First-principles data

crystal; space group; case; method; density-of-states mass of the holes in HSE06 [mₑ]
CdZn4Be3Se8; P1; carriers: holes; HSE06 with spin-orbit coupling where it matters, at 300 K; 0.60
AgGaSi3H2Br2Cl; P-1; carriers: holes; HSE06 with spin-orbit coupling where it matters, at 300 K; 1.15
CuAl3P2Se2; Pmc21; carriers: holes; HSE06 with spin-orbit coupling where it matters, at 300 K; 1.38
Tl4In3AlS8; Cc; carriers: holes; HSE06 with spin-orbit coupling where it matters, at 300 K; 0.52
Cu2BeSiSe2S2; Pc; carriers: holes; HSE06 with spin-orbit coupling where it matters, at 300 K; 0.83
aluminum sulfide (Al2S3); R-3c; -; HSE06 with spin-orbit coupling where it matters, at 300 K; 2.73
Zn2Be2Se3S; C2; -; HSE06 with spin-orbit coupling where it matters, at 300 K; 0.61
Sr2CaAl2As2P2; C2/c; carriers: holes; HSE06 with spin-orbit coupling where it matters, at 300 K; 0.49